## Pd4CuAl3 (#123), (110) slab, 4.3 Å film
DFT-PBEsol results
density of states N(E) averaged over approximately E_F ± 0.2 eV: 0.448 states/eV per atom

## trititanium aluminide (Ti3Al) (#139), (100) slab, 3.9 Å film
DFT (LDA) results
density of states N(E) averaged over approximately E_F ± 0.2 eV: 1.479 states/eV per atom

## iron tetranitride (FeN4) (#2)
DFT (r2SCAN) results
density of states N(E) averaged over approximately E_F ± 0.2 eV: 0.141 states/eV per atom
largest on-site spin moment: 0.002 μ_B

## MgHf4In5 (#123), (101) slab, 12.2 Å film
DFT (r2SCAN) results
density of states N(E) averaged over approximately E_F ± 0.2 eV: 0.681 states/eV per atom

## NbRh, slab cut parallel to the (001) plane, about 11 Å thick, with Ta for the outermost Nb
BLYP results
density of states N(E) averaged over approximately E_F ± 0.2 eV: 0.751 states/eV per atom

## ScTi2Fe3 (#123), (101) slab, 11.2 Å film
optPBE-vdW results
density of states N(E) averaged over approximately E_F ± 0.2 eV: 0.746 states/eV per atom
electron spin polarization in an energy window around E_F: -27.40 %
largest on-site spin moment: 2.481 μ_B

## potassium hexachloroniobate(IV) (K2NbCl6) (#164), (0001) slab, 11.3 Å film
DFT (LDA) results
density of states N(E) averaged over approximately E_F ± 0.2 eV: 1.086 states/eV per atom

## SrMg4 (#87)
BLYP results
density of states N(E) averaged over approximately E_F ± 0.2 eV: 0.517 states/eV per atom

## Hf5C4N (I4/m), (100) surface, 10.9 Å film
HSE03 results
density of states N(E) averaged over approximately E_F ± 0.2 eV: 0.107 states/eV per atom

## ScZnIn (#186), (11-20) slab, 4.5 Å film
BEEF-vdW results
density of states N(E) averaged over approximately E_F ± 0.2 eV: 0.816 states/eV per atom

## ZrCo2Ni4 (#139)
BEEF-vdW results
density of states N(E) averaged over approximately E_F ± 0.2 eV: 1.076 states/eV per atom
electron spin polarization in an energy window around E_F: -45.89 %
largest on-site spin moment: 1.488 μ_B

## V7Ge (#139)
TM results
density of states N(E) averaged over approximately E_F ± 0.2 eV: 1.353 states/eV per atom